Computed values

* orthorhombic Y2Ni4AlSi3 (C222), Ge_Si (4-fold site), 1 in 9: DFT-PBEsol density of states within about 0.4 eV of the Fermi energy 0.593 states/eV per atom
* cubic AgAuSn (F-43m), V_Au^0, 24-atom cell: r²SCAN+D3(BJ) density of states within about 0.4 eV of the Fermi energy 0.376 states/eV per atom
* orthorhombic FeAl3Si2 (Pbcn), Zn_Al (10-fold site), 1 in 12: rMS-RPBEl density of states within about 0.4 eV of the Fermi energy 0.279 states/eV per atom
* tetragonal Hf2GaAs3 (P-4m2), Hg_Ga, 1 in 8: HLE17 density of states within about 0.4 eV of the Fermi energy 0.385 states/eV per atom
* rhombohedral Zr2Al2Si2C5 (R-3m): optB88-vdW density of states within about 0.4 eV of the Fermi energy 0.135 states/eV per atom
* Zr2PtGa3 (P63/mmc), neutral Pt vacancy, 36-atom cell: r²SCAN+SOC density of states within about 0.4 eV of the Fermi energy 0.738 states/eV per atom
* monoclinic HfZrI2Br2Cl2 (C2): rev-vdW-DF2 (remark: doubtful) density of states within about 0.4 eV of the Fermi energy 0.556 states/eV per atom
* orthorhombic Mn2FePdNi8 (Amm2), V_Ni^0 (site 3 of 5), 24-atom cell: DFT-HSE06 (remark: doubtful: the cells may be in different spin or electronic states, so their differences needn't come from the stated change) density of states within about 0.4 eV of the Fermi energy 0.261 states/eV per atom, degree of spin polarisation around E_F -15.92 %, total magnetic moment per cell 34.95 μ_B, maximum spin magnetic moment on a single atom 4.067 μ_B
* La3ScPd12 (P4/mmm), neutral Pd vacancy (site 5 of 5), 32-atom cell: DFT-PBEsol density of states within about 0.4 eV of the Fermi energy 0.379 states/eV per atom
* monoclinic SrLa2Ag2Al7 (C2/m), H_i^0, 36-atom cell: HSE12 density of states within about 0.4 eV of the Fermi energy 0.319 states/eV per atom
* bcc V: DFT-HSE06 density of states within about 0.4 eV of the Fermi energy 1.268 states/eV per atom
* orthorhombic La4Te7 (Cmm2), Se_Te (5-fold site), 1 in 21: DFT-r2SCAN density of states within about 0.4 eV of the Fermi energy 0.149 states/eV per atom
* tetragonal BaTa4O6 (P4/mmm), Sr_Ba, 1 in 4: DFT-PBEsol density of states within about 0.4 eV of the Fermi energy 0.205 states/eV per atom
* cubic FeCo2Ge (Fm-3m): WC density of states within about 0.4 eV of the Fermi energy 1.153 states/eV per atom, degree of spin polarisation around E_F -68.37 %, maximum spin magnetic moment on a single atom 2.718 μ_B, magnetocrystalline anisotropy K per atom (K > 0 for an easy axis) 0.000 meV atom⁻¹, MAE per unit volume (positive for easy-axis anisotropy) 0.000 MJ/m³, local orbital moment on the most magnetic species 0.087 μ_B
* hexagonal Mg14CuBi (P-6m2), Al_Mg (next to 12 Mg), 7.14% Al: MN15-L density of states within about 0.4 eV of the Fermi energy 0.361 states/eV per atom
* Ti2MnSe6 (C2/m), In substituting for Ti, 1 in 6: r²SCAN+rVV10 density of states within about 0.4 eV of the Fermi energy 0.269 states/eV per atom, degree of spin polarisation around E_F 23.55 %, total magnetic moment per cell 8.74 μ_B, maximum spin magnetic moment on a single atom 3.306 μ_B
* tetragonal VW2GeSi5 (I4mm): OFR2 density of states within about 0.4 eV of the Fermi energy 0.259 states/eV per atom
* Co2AuS4 (I41/amd), neutral Au vacancy, 28-atom cell: DFT-PBEsol density of states within about 0.4 eV of the Fermi energy 0.541 states/eV per atom
* monoclinic La2AgGa10 (C2/m): BEEF-vdW density of states within about 0.4 eV of the Fermi energy 0.333 states/eV per atom
* tetragonal Au3Mg2Cu2 (I4mm): r²SCAN+SOC density of states within about 0.4 eV of the Fermi energy 0.301 states/eV per atom
* tetragonal Mg2ScZn (P4mm), Mg_Zn^0, 32-atom cell: DFT-HSE06 density of states within about 0.4 eV of the Fermi energy 0.477 states/eV per atom
* LaRh3 (C2/m), Pt substituting for Rh (site 3 of 3), 1 in 27: SOGGA density of states within about 0.4 eV of the Fermi energy 1.016 states/eV per atom
* tetragonal LaRhSn3 (I4mm): DFT-HSE06 density of states within about 0.4 eV of the Fermi energy 0.296 states/eV per atom
* cubic Ti6PdBi (Pm-3), V_Bi^0, 32-atom cell: vdW-DF-cx density of states within about 0.4 eV of the Fermi energy 1.300 states/eV per atom